First-principles data

## O diffusion along the Σ9 (111)/(-1-15)[1-10] asymmetric tilt grain boundary in fcc Cu
DFT (PBEsol) results
remark: the same calculation in r2SCAN missed its lab check
energy of the substitutional O above the most stable state of O there: 0.34 eV
energy of the interstitial O above the most stable state of O there: 0.00 eV

## O diffusion within the Σ5 symmetric tilt grain boundary with (210) boundary plane and [001] tilt axis in fcc Ir
RPBE results
remark: the same calculation in r2SCAN missed its lab check
energy of the substitutional O above the most stable state of O there: 0.17 eV
energy of the interstitial O above the most stable state of O there: 0.00 eV

## O diffusion along the coincidence interface of Cu(111) with Al-terminated wurtzite AlN(0001), coincidence-site match of 13:9 surface cells, θ = 13.9°, AlN strain -2.2%, -2.2%
DFT (r2SCAN) results
remark: this method missed its lab check; an idealized interface
energy of the substitutional O above the most stable state of O there: 0.62 eV
energy of the interstitial O above the most stable state of O there: 0.00 eV

## O diffusion along the Σ7 (0001) twist grain boundary in hcp Ru
DFT (PBEsol) results
remark: the same calculation in r2SCAN missed its lab check
energy of the substitutional O above the most stable state of O there: 0.71 eV
energy of the interstitial O above the most stable state of O there: 0.00 eV